Simulation summary

According to HSE06 on r2SCAN geometries, a Ga atom (bonded to 4 O; 3.03 Å from the defect) at an O vacancy holding two H (charge 0; as two H on metals; the missing O was bonded to 2 In and 1 Ga; nearest metals Ga at 1.8 Å, In at 2.3 Å, In at 2.4 Å, Ga at 3.2 Å and Ga at 3.4 Å) in amorphous InGaZnO4 of low density (5.24 g/cm³) (remark: such values missed their lab check; a learned potential made the glass) has a ⁷¹Ga quadrupolar coupling constant C_Q of -18.5 MHz.